Computed values

In12AgMg3 in P4/mmm, no. 123 was studied in DFT (LDA), where its electronic density of states near the Fermi level (within about 0.4 eV) equals 0.420 states/eV per atom.
Within hybrid DFT (HSE06), Cu substituting for Si in La3PdAl3Si2 in P31m (1 in 12) is found to have an electronic density of states near the Fermi level (within about 0.4 eV) of 0.370 states/eV per atom.
Within DFT-PBEsol, a neutral Mn vacancy (VMn) (site 1 of 2) in Co5Fe9Mn2 in P4/mmm, no. 123 (cell size N_atoms = 32) is found to have an electronic density of states near the Fermi level (within about 0.4 eV) of 0.891 states/eV per atom, a DOS spin polarization near EF of -4.24 %, a total spin magnetic moment of the cell of 66.28 μ_B and a maximum spin magnetic moment on a single atom of 2.654 μ_B.
Within DFT (r2SCAN), Pt replacing Pd (PtPd) in Al5PdZr in P4/mmm, no. 123 (1 out of 4) is found to have an electronic density of states near the Fermi level (within about 0.4 eV) of 0.355 states/eV per atom.
Within DFT-PBEsol, BiPt8 in C2/m, no. 12 is found to have an electronic density of states near the Fermi level (within about 0.4 eV) of 1.064 states/eV per atom.
Sb substituting for As (5-fold site) in HfZrGe2As2 in P4mm (1 in 8) was studied in hybrid DFT (HSE06), where its electronic density of states near the Fermi level (within about 0.4 eV) equals 0.267 states/eV per atom.
Si substituting for P in FrGaP in Immm (25% Si) was studied in DFT-PBEsol, where its electronic density of states near the Fermi level (within about 0.4 eV) equals 0.311 states/eV per atom.
Y substituting for Zr in ZrMoAl6 in P4/mmm (1 in 4) was studied in hybrid DFT (HSE06), where its electronic density of states near the Fermi level (within about 0.4 eV) equals 0.209 states/eV per atom.
Ir3HfGe4 in Pm, no. 6 was studied in DFT-PBEsol, where its electronic density of states near the Fermi level (within about 0.4 eV) equals 0.448 states/eV per atom.
Fe replacing Ru (FeRu) in Ga5RuY in P4/mmm, no. 123 (1 out of 4) was studied in r²SCAN-L, where its electronic density of states near the Fermi level (within about 0.4 eV) equals 0.370 states/eV per atom.
Pt2MgSrSi2 in P-3m1, no. 164 was studied in DFT (r2SCAN), where its electronic density of states near the Fermi level (within about 0.4 eV) equals 0.357 states/eV per atom.
Within DFT (LDA), Ta3Fe in Pm-3n is found to have an electronic density of states near the Fermi level (within about 0.4 eV) of 0.779 states/eV per atom.
A neutral Cu vacancy (VCu) (site 1 of 3) in Cu5Ag in P4/mmm, no. 123 (cell size N_atoms = 54) was studied in N12, where its electronic density of states near the Fermi level (within about 0.4 eV) equals 0.281 states/eV per atom.
A neutral H interstitial in Zr6Ti12O in R-3m (38-atom cell) was studied in hybrid DFT (HSE06), where its electronic density of states near the Fermi level (within about 0.4 eV) equals 0.686 states/eV per atom.
Within r²SCAN+SOC, a neutral interstitial C atom (C_i) in Bi3Mg4 in I-43d, no. 220 (cell size N_atoms = 28) is found to have an electronic density of states near the Fermi level (within about 0.4 eV) of 0.243 states/eV per atom.
B20 AlPt was studied in LDA (VWN), where its electronic density of states near the Fermi level (within about 0.4 eV) equals 0.237 states/eV per atom.
A neutral Pt vacancy (VPt) (site 2 of 3) in Pt4MgCa2Ge3 in C222, no. 21 (cell size N_atoms = 30) was studied in vdW-DF2, where its electronic density of states near the Fermi level (within about 0.4 eV) equals 0.477 states/eV per atom.
Within DFT-PBEsol, Al3Ga2Hf in P-4m2, no. 115 is found to have an electronic density of states near the Fermi level (within about 0.4 eV) of 0.395 states/eV per atom.
skutterudite RhP3 was studied in TASK, where its electronic density of states near the Fermi level (within about 0.4 eV) equals 0.109 states/eV per atom.
The neutral Sn self-interstitial (Sn_i) in ordered Sn0.375Ge0.5625Si0.0625 in Cm, no. 8 (cell size N_atoms = 32) was studied in rMS-RPBEl, where its electronic density of states near the Fermi level (within about 0.4 eV) equals 0.153 states/eV per atom.
A neutral Cu vacancy (VCu) (site 3 of 4) in Sn4Cu3Au in P-3m1, no. 164 (cell size N_atoms = 48) was studied in DFT-PBEsol, where its electronic density of states near the Fermi level (within about 0.4 eV) equals 0.347 states/eV per atom.
Within AM05, Si replacing Al (SiAl) in AlLa2Mg in P4/mmm, no. 123 (1 out of 8) is found to have an electronic density of states near the Fermi level (within about 0.4 eV) of 0.881 states/eV per atom.
Within vdW-DF2, B replacing C (B_C) in V3Zr3C in Fd-3m, no. 227 (1 out of 4) is found to have an electronic density of states near the Fermi level (within about 0.4 eV) of 1.280 states/eV per atom.
Ag2CuNi4Co5 in Cm, no. 8 was studied in DFT (r2SCAN), where its electronic density of states near the Fermi level (within about 0.4 eV) equals 0.848 states/eV per atom, its DOS spin polarization near EF equals -66.65 % and its maximum spin magnetic moment on a single atom equals 2.050 μ_B.